Computed values

| Formula | System | Functional | Remark | Initial-state average ICOHP of the back bonds to Pd left unbroken, for surface Pd that gains 1 added Cl neighbors [eV] | Mean ICOHP per intact Pd–Pd back bond in the modified surface, surface Pd carrying 1 added Cl [eV] |
|---|---|---|---|---|---|
| initially bare Pd(100), after adsorbing 19.8 Cl per nm² | 1.21 nm² cell | r2SCAN+rVV10 | a rebuilt layer, which a real surface needn't reach; from a provisional projection; its electronic state is in doubt; r2SCAN+rVV10's magnetism here may be an artefact | -0.87 | -0.86 |